Computed values

monoclinic Ni$_3$Ag$_3$Sn$_2$ intermetallic (space group Pm, #6), uniaxially strained by +0.8% along [100] | PBEsol | volume 15.4 Å³/atom
Cd2SSe (space group Cm), Cm order with 50% unlike pairs | PBEsol | volume 26.3 Å³/atom